{"compound": "SrWS4", "space_group": "I4_1/a", "method": "PET-OMat-S (machine-learned potential)", "formation energy [eV/atom]": -0.98}